[HSE03] La₂AuZnAg₂ [Cm] (remark: doubtful: the cell and its end members may not have kept one structure): mixing energy relative to La₂AuAg₃ and La₂AuZn₃ in the Pmm2 structure = -9.834 meV/atom
[PBEsol] Pt6Ag2B [Fm-3m] (remark: without LO-TO splitting): highest Γ-point phonon frequency = 586 cm-1
[HSE06] V₂Pd [P4/nmm] (remark: doubtful: it includes the strain energy of another functional's geometry): E_f = -0.26 eV atom⁻¹
[PBEsol] SrAl2Te4 [P4/nbm], -2% biaxial strain in the (110) plane: energy relative to the unstrained structure = 5.579 meV/atom, mean in-plane stress σ∥ (positive = tensile) = -1.449 GPa
[r2SCAN] RhCuAl6 [P4/mmm]: crystal density = 4.716 g/cc, mean nearest-neighbor separation = 2.717 angstrom, lattice parameter a = 5.458 angstrom, c-axis length = 3.881 angstrom, average distance from the Rh site to its 12 nearest neighbors = 2.741 angstrom
[M06] ZrAs₂O₆F₂ [P3̄m1]: computed electronic band gap = 6.66 eV
[HISS] Ir5Al4Ge [P4/mmm], +1% uniaxial strain along [110] (remark: doubtful): density of states N(E) averaged over approximately EF ± 0.2 eV = 0.184 states/eV per atom
[RS-DDH] KClF₆ [R3̄]: computed electronic band gap = 6.31 eV